| Compound | System | Functional | Remark | Result |
|---|---|---|---|---|
| subsurface interstitial S under the Si-terminated C49-TiSi<sub>2</sub>(021) surface | axes a < c < b, 1.2 S atoms/nm², most stable site 2.37 to 4.73 Å deep | RPBE on rescaled rev-vdW-DF2 geometries | the same calculation in rev-vdW-DF2 missed its lab check on pure metals; the real surface would probably be partly covered by its own adatoms; metastable, as a structure with a displaced host atom lies over 1 eV lower | ΔE<sub>abs</sub> of S vs. gas-phase H<sub>2</sub>S − H<sub>2</sub> (negative = exothermic) 4.95 eV; energy with respect to surface-adsorbed S 6.42 eV |
| interstitial F atom just below the stepped (211) surface of iridium | 1.4 F/nm², most stable site at depth ≤ 2.15 Å | rev-vdW-DF2 | this method missed its lab check on pure metals; a host atom moved far off its site; metastable, as a structure with a displaced host atom lies lower | ΔE<sub>abs</sub> = E(host + F) + ½ E(H<sub>2</sub>, gas) − E(host) − E(HF, gas) 4.61 eV; energy with respect to surface-adsorbed F 5.05 eV |